Q: What does r²SCAN+U give for Na2MoSiF6 (Fm-3m)?
A: The mass density is 2.70 g/cm3 and the E_hull (compound itself excluded from the hull) is 600 meV atom⁻¹.

Q: What does r²SCAN+rVV10 give for NaLaSb2 (P-62m)?
A: The mass density is 4.96 g/cm3, the E_hull (compound itself excluded from the hull) is 113 meV atom⁻¹ and the cohesion energy is 3.60 eV/atom.

Q: What does DFT-r2SCAN give for Be7C2N2 (Fd-3m, no. 227)?
A: The mass density is 2.59 g/cm3 and the cohesion energy is 5.30 eV/atom.

Q: What does r²SCAN+U give for Co2PdCl6 (P-3m1, no. 164)?
A: The mass density is 3.57 g/cm3 and the E_hull (compound itself excluded from the hull) is 27 meV atom⁻¹.